DFT results

Compound & System & Theory & Effective coordination number of magnesium & Mean bond length around Mg [Å] & Effective coordination number of zirconium & Mean bond length around Zr [Å] & Effective coordination number of oxygen & Mean bond length around O [Å] \\
\hline
polar orthorhombic ZrO2 (space group 29) with cation-site Mg at 3.12% and compensating O vacancies on 1.56% of the O sublattice & (111) epitaxial film, -2% biaxial strain, alloy modeled by one Zr31MgO63 SQS & r2SCAN+rVV10 & 5.5 & 2.085 & 6.7 & 2.130 & 3.4 & 2.128 \\